DFT results

Calculations on the gas-phase reaction Rh(allyl)3 → Rh(allyl)2 + allyl with a collision-limit estimate on r2SCAN-D4//PBE0-D3(BJ) (remark: not checked against measurements) yield a log10(k∞,max/s⁻¹) at 200 °C of -1.2, a log10(k∞,max/s⁻¹) at 300 °C of 2.4 and a log10(k∞,max/s⁻¹) at 400 °C of 5.0.
With a collision-limit estimate on ωB97M(2)//PBE0-D3(BJ), we obtain for the gas-phase reaction GaMe3(py) → GaMe3 + pyridine (py: pyridine) (remark: not checked against measurements) a log10(k∞,max/s⁻¹) at 200 °C of 9.4, a log10(k∞,max/s⁻¹) at 300 °C of 10.8 and a log10(k∞,max/s⁻¹) at 400 °C of 11.9.
With a collision-limit estimate on ωB97M(2)//PBE0-D3(BJ), we obtain for the gas-phase reaction FeCpCl(CO)2 → FeCpCl(CO) + CO (remark: not checked against measurements; far from the other functionals; a ground state's spin is unsure) a log10(k∞,max/s⁻¹) at 200 °C of -5.5, a log10(k∞,max/s⁻¹) at 300 °C of -1.3 and a log10(k∞,max/s⁻¹) at 400 °C of 1.8.
Calculations on the gas-phase reaction SiH3(nPr) → SiH3 + nPr with a collision-limit estimate on PBE0-D3(BJ) (remark: not checked against measurements) yield a log10(k∞,max/s⁻¹) at 200 °C of -18.4, a log10(k∞,max/s⁻¹) at 300 °C of -11.8 and a log10(k∞,max/s⁻¹) at 400 °C of -7.3.
Calculations on the gas-phase reaction Fe(CO)4(N2) → Fe(CO)3(N2) + CO with a collision-limit estimate on CCSD(T)//PBE0-D3(BJ) (remark: not checked against measurements; a ground state's spin is unsure; the program warned about an electronic state; a large T1 diagnostic) yield a log10(k∞,max/s⁻¹) at 200 °C of 3.9, a log10(k∞,max/s⁻¹) at 300 °C of 6.6 and a log10(k∞,max/s⁻¹) at 400 °C of 8.6.
With a collision-limit estimate on r2SCAN-D4//PBE0-D3(BJ), we obtain for the gas-phase reaction RuCpH(CO)2 → RuH(CO)2 + Cp (remark: not checked against measurements) a log10(k∞,max/s⁻¹) at 200 °C of -27.8, a log10(k∞,max/s⁻¹) at 300 °C of -19.3 and a log10(k∞,max/s⁻¹) at 400 °C of -13.3.
With a collision-limit estimate on ωB97M(2)//PBE0-D3(BJ), we obtain for the gas-phase reaction SiCl3(OMe) → SiCl3 + OMe (remark: not checked against measurements) a log10(k∞,max/s⁻¹) at 200 °C of -35.6, a log10(k∞,max/s⁻¹) at 300 °C of -26.1 and a log10(k∞,max/s⁻¹) at 400 °C of -19.4.
With a collision-limit estimate on ωB97M-V//PBE0-D3(BJ), we obtain for the gas-phase reaction SiH2(NMe2)2 → SiH(NMe2)2 + H (remark: not checked against measurements) a log10(k∞,max/s⁻¹) at 200 °C of -25.9, a log10(k∞,max/s⁻¹) at 300 °C of -18.4 and a log10(k∞,max/s⁻¹) at 400 °C of -13.1.
Calculations on the gas-phase reaction LaCp3(OH2) → LaCp3 + H2O with a collision-limit estimate on ωB97M(2)//PBE0-D3(BJ) (remark: not checked against measurements) yield a log10(k∞,max/s⁻¹) at 200 °C of 9.9, a log10(k∞,max/s⁻¹) at 300 °C of 10.9 and a log10(k∞,max/s⁻¹) at 400 °C of 11.6.
With a collision-limit estimate on ωB97M(2)//PBE0-D3(BJ), we obtain for the gas-phase reaction ZnCl2 → ZnCl + Cl (remark: not checked against measurements) a log10(k∞,max/s⁻¹) at 200 °C of -30.2, a log10(k∞,max/s⁻¹) at 300 °C of -22.0 and a log10(k∞,max/s⁻¹) at 400 °C of -16.2.
With a collision-limit estimate on PBE0-D3(BJ), we obtain for the gas-phase reaction [Zn(NEt2)2]2 → 2 Zn(NEt2)2 (remark: not checked against measurements) a log10(k∞,max/s⁻¹) at 200 °C of 5.4, a log10(k∞,max/s⁻¹) at 300 °C of 7.9 and a log10(k∞,max/s⁻¹) at 400 °C of 9.7.
With a collision-limit estimate on PBE0-D3(BJ), we obtain for the gas-phase reaction Fe(CO)4(PH3) → Fe(CO)3(PH3) + CO (remark: not checked against measurements; a ground state's spin is unsure) a log10(k∞,max/s⁻¹) at 200 °C of 2.9, a log10(k∞,max/s⁻¹) at 300 °C of 5.9 and a log10(k∞,max/s⁻¹) at 400 °C of 8.0.